First-principles data

a-In-Zn-O (cation ratio In:Zn = 2:1), In atom (bonded to 5 O at 2.06 to 2.24 Å) (the higher in coupling of 2 such), pristine, quenched model 8 | r2SCAN with semicore states (remark: such values missed their lab check, which had only other elements; a learned potential made the glass) | quadrupole coupling C_Q of ¹¹⁵In: 94 MHz
a-In-Zn-O (cation ratio In:Zn = 5:1), In atom (with a share of the trapped electrons; neighbours O at 2.09, 2.19, 2.27 and 2.56 Å; nearest metal In at 3.20 Å; 1.71 Å from the defect) at an O vacancy with one H 3.4 Å away (charge -1; as H on metal; the missing O was bonded to 3 In and 1 Zn; the metals nearest to the vacant site are In at 1.7 Å, In at 2.0 Å, In at 2.4 Å, In at 2.5 Å and Zn at 3.7 Å) | DFT-r2SCAN (remark: such values missed their lab check, which had only other elements; a learned potential made the glass; the structure isn't a minimum in HSE06; it may ionize in a larger cell; metals trap two of the electrons, and in HSE06 such forms are almost never as stable as charge +1) | quadrupole coupling C_Q of ¹¹⁵In: -257 MHz | field-gradient asymmetry η: 0.88
a-In-Ga-O (cation ratio In:Ga = 2:1), In atom (bonded to 5 O; to 6 O without the defect; 2.31 Å from the defect) at an O vacancy (charge +2; the missing O was bonded to 4 In; nearest metals In at 1.8 Å, In at 2.3 Å, In at 2.5 Å, In at 2.8 Å and Ga at 3.5 Å) | HSE06 on r2SCAN geometries (remark: such values missed their lab check, which had only other elements; a learned potential made the glass; includes a lasting rearrangement of the glass) | quadrupole coupling C_Q of ¹¹⁵In: -319 MHz
a-In-Ga-O (cation ratio In:Ga = 3:1), In atom (bonded to 4 O at 2.02 to 2.10 Å), pristine, quenched model 7 | r2SCAN with semicore states (remark: such values missed their lab check, which had only other elements; a learned potential made the glass) | quadrupole coupling C_Q of ¹¹⁵In: 186 MHz